Q: What does DFT (r2SCAN) give for La₃Ti₂Ge₂Si₂N₁₁ (space group P4₂bc)?
A: The density ρ is 5.14 g/cm³ and the energy of cohesion is 5.84 eV atom⁻¹.

Task: estimate the DFT (r2SCAN) result for YIr₄Sn₃Sb₉ (space group P1).
Answer: density ρ 9.33 g/cm³, E_hull (compound itself excluded from the hull) 54 meV atom⁻¹ and energy of cohesion 4.28 eV atom⁻¹

Q: What does DFT (r2SCAN) give for U₂Mn₂C₃ (space group C2/m)?
A: The density ρ is 12.16 g/cm³, the E_hull (compound itself excluded from the hull) is -33 meV atom⁻¹, the energy of cohesion is 5.98 eV atom⁻¹ and the density of states at the Fermi energy is 0.66 per eV per atom.

Task: estimate the DFT (r2SCAN) result for AgGaSi2As4 (space group Pc).
Answer: density ρ 4.96 g/cm³, E_hull (compound itself excluded from the hull) 50 meV atom⁻¹ and energy of cohesion 3.45 eV atom⁻¹

Q: What does DFT (r2SCAN) give for ZrNb₇ (space group P4/mmm)?
A: The density ρ is 8.26 g/cm³, the E_hull (compound itself excluded from the hull) is 36 meV atom⁻¹, the energy of cohesion is 6.30 eV atom⁻¹ and the density of states at the Fermi energy is 1.51 per eV per atom.

Task: estimate the DFT (r2SCAN) result for CaIrO3-type calcium titanium oxide.
Answer: density ρ 4.12 g/cm³ and energy of cohesion 6.43 eV atom⁻¹
In experiments on CaTiO3 (Pnma), the density is 4.1 g/cm³ (293 K).

Task: estimate the DFT (r2SCAN) result for tristrontium silicate (space group P4/ncc).
Answer: density ρ 4.72 g/cm³, E_hull (compound itself excluded from the hull) 6 meV atom⁻¹ and energy of cohesion 5.91 eV atom⁻¹

Q: What does DFT (r2SCAN) give for Ir₄Ga₅Al₆ (space group R3)?
A: The density ρ is 9.15 g/cm³ and the energy of cohesion is 4.91 eV atom⁻¹.

Q: What does r2SCAN+U+rVV10 give for Ca9MnO8(AsO4)2 (space group R-3m)?
A: The density ρ is 3.58 g/cm³ and the E_hull (compound itself excluded from the hull) is -2 meV atom⁻¹.

Task: estimate the r2SCAN+rVV10 result for Bi₃SiS₆ (space group Cmc2₁).
Answer: density ρ 5.70 g/cm³, E_hull (compound itself excluded from the hull) 99 meV atom⁻¹, energy of cohesion 3.52 eV atom⁻¹ and density of states at the Fermi energy 0.47 per eV per atom

Q: What does DFT (r2SCAN) give for Re3ON (space group P-3m1)?
A: The density ρ is 16.50 g/cm³, the E_hull (compound itself excluded from the hull) is 66 meV atom⁻¹, the energy of cohesion is 6.55 eV atom⁻¹ and the density of states at the Fermi energy is 0.32 per eV per atom.

Task: estimate the DFT (r2SCAN) result for La₂YGa₃O₉ (space group P3c1).
Answer: density ρ 6.90 g/cm³, E_hull (compound itself excluded from the hull) 43 meV atom⁻¹ and energy of cohesion 6.02 eV atom⁻¹

Task: estimate the r2SCAN+rVV10 result for K₅La₃As₂S₂ (space group P3̄m1).
Answer: density ρ 2.74 g/cm³, E_hull (compound itself excluded from the hull) 22 meV atom⁻¹, energy of cohesion 3.80 eV atom⁻¹ and density of states at the Fermi energy 0.35 per eV per atom

Q: What does r2SCAN+U give for CaCo₆O₁₂ (space group P1̄)?
A: The density ρ is 4.35 g/cm³ and the E_hull (compound itself excluded from the hull) is 87 meV atom⁻¹.

Q: What does DFT (r2SCAN) give for Bi₈SiF₆ (space group P422)?
A: The density ρ is 7.82 g/cm³, the E_hull (compound itself excluded from the hull) is 66 meV atom⁻¹ and the energy of cohesion is 3.41 eV atom⁻¹.

Q: What does r2SCAN+D4 give for Hg₂S₂O₇ (space group C2)?
A: The density ρ is 6.01 g/cm³ and the E_hull (compound itself excluded from the hull) is 15 meV atom⁻¹.

Q: What does DFT (r2SCAN) give for Ra₈Hg₄Sn₃Bi (space group Pmm2)?
A: The density ρ is 7.69 g/cm³, the E_hull (compound itself excluded from the hull) is 60 meV atom⁻¹, the energy of cohesion is 2.24 eV atom⁻¹ and the density of states at the Fermi energy is 0.41 per eV per atom.

Task: estimate the DFT (r2SCAN) result for La3Lu5Pd4 (space group P4/mmm).
Answer: density ρ 9.60 g/cm³, E_hull (compound itself excluded from the hull) 36 meV atom⁻¹, energy of cohesion 4.76 eV atom⁻¹ and density of states at the Fermi energy 0.82 per eV per atom

Q: What does DFT (r2SCAN) give for HfZrSb (space group Pnma)?
A: The density ρ is 9.73 g/cm³, the E_hull (compound itself excluded from the hull) is 1 meV atom⁻¹, the energy of cohesion is 5.53 eV atom⁻¹ and the density of states at the Fermi energy is 0.75 per eV per atom.

Task: estimate the DFT (r2SCAN) result for K2CuVSe2S2 (space group C2/c).
Answer: density ρ 3.27 g/cm³, E_hull (compound itself excluded from the hull) 2 meV atom⁻¹ and energy of cohesion 3.78 eV atom⁻¹

Task: estimate the rev-vdW-DF2 result for NF3 (space group Fd-3).
Answer: density ρ 1.61 g/cm³ and E_hull (compound itself excluded from the hull) 9 meV atom⁻¹

Q: What does vdW-DF-cx give for BiSn₂Te₃ (space group Cmcm)?
A: The density ρ is 7.48 g/cm³, the E_hull (compound itself excluded from the hull) is 60 meV atom⁻¹ and the density of states at the Fermi energy is 0.34 per eV per atom.

Q: What does DFT (r2SCAN) give for CaLaNiN₂ (space group Pnma)?
A: The density ρ is 5.39 g/cm³, the E_hull (compound itself excluded from the hull) is 46 meV atom⁻¹, the energy of cohesion is 5.07 eV atom⁻¹ and the density of states at the Fermi energy is 0.19 per eV per atom.

Task: estimate the DFT (r2SCAN) result for ScAl7N8 (space group Pm).
Answer: density ρ 3.30 g/cm³, E_hull (compound itself excluded from the hull) 99 meV atom⁻¹ and energy of cohesion 5.82 eV atom⁻¹

Q: What does DFT (r2SCAN) give for Sc₃InS₆ (space group R3)?
A: The density ρ is 3.42 g/cm³, the E_hull (compound itself excluded from the hull) is 45 meV atom⁻¹ and the energy of cohesion is 5.02 eV atom⁻¹.

Task: estimate the r2SCAN+rVV10 result for TlAs₂O₆ (space group P3̄1m).
Answer: density ρ 6.84 g/cm³, E_hull (compound itself excluded from the hull) 52 meV atom⁻¹, energy of cohesion 4.08 eV atom⁻¹ and density of states at the Fermi energy 0.23 per eV per atom

Q: What does r2SCAN+rVV10 give for LiGa₂AlAs₂Te₂ (space group Pmc2₁)?
A: The density ρ is 4.67 g/cm³, the E_hull (compound itself excluded from the hull) is 39 meV atom⁻¹ and the energy of cohesion is 3.41 eV atom⁻¹.

Task: estimate the DFT (r2SCAN) result for Li3Mn5Ni5Ge5 (space group C2).
Answer: density ρ 6.76 g/cm³, E_hull (compound itself excluded from the hull) 13 meV atom⁻¹, energy of cohesion 3.87 eV atom⁻¹ and density of states at the Fermi energy 0.33 per eV per atom

Task: estimate the DFT (r2SCAN) result for La₃VO₇ (space group Cm).
Answer: density ρ 5.87 g/cm³, E_hull (compound itself excluded from the hull) 88 meV atom⁻¹ and energy of cohesion 6.68 eV atom⁻¹

Task: estimate the DFT (r2SCAN) result for Sr2Fe3Al9 (space group Cmcm).
Answer: density ρ 3.88 g/cm³, E_hull (compound itself excluded from the hull) 135 meV atom⁻¹, energy of cohesion 3.70 eV atom⁻¹ and density of states at the Fermi energy 0.48 per eV per atom

Task: estimate the r2SCAN+rVV10 result for vanadium antimonate (space group I4₁/amd).
Answer: density ρ 4.89 g/cm³, E_hull (compound itself excluded from the hull) 115 meV atom⁻¹ and energy of cohesion 5.18 eV atom⁻¹
Experiment gives VSbO4 (P42/mnm) a density of 5980 kg/m³.

Q: What does r2SCAN+U give for β-magnesium molybdate?
A: The density ρ is 3.81 g/cm³ and the E_hull (compound itself excluded from the hull) is -45 meV atom⁻¹.